crystal & symmetry & theory & calculated E_g^dir [eV] \\
\hline
cesium metazirconate & Cmc2₁, no. 36 & r²SCAN & 3.67 \\
thallium(III) oxychloride & Pmmn, no. 59 & HSE06 & 2.21 \\
Cd₂P₃Cl & C2/c, no. 15 & HSE06 & 2.36 \\
cesium thallium trichloride & Fm-3m, no. 225 & HSE06 & 2.16 \\
Rb2PtH6 & P63mc & HSE06 & 5.49 \\
NaTl2CoCl6 & Fm-3m & HSE06 & 2.75 \\
LiRbF₂ & C2/c, no. 15 & r²SCAN & 7.32 \\
Na₅K₂O₂Cl₃ & I4/mmm, no. 139 & HSE06 & 3.55 \\